Computed values

Ce3Ge2Si (Cmcm); r2SCAN meta-GGA; maximum local magnetic moment: 1.12 μB; magnetization: 0.00 T; magnitude of the spin polarisation of the Fermi-level density of states: 0.00 %; FM stabilisation energy against the most favourable competing order: -11 meV per magnetic atom
triclinic Ti15AuO32 (P-1, #2); r2SCANh; calculated energy band gap: 1.6 eV
tetragonal TcZr2PaBa24O32 (P4/mmm, #123); r2SCAN meta-GGA (remark: the magnetic order is undecided); net spin moment: 0.1 μB per atom
(110) tetragonal AlLi3Sb2 surface (I-42d, #122); r2SCAN meta-GGA; γ_surf: 0.5 J/m2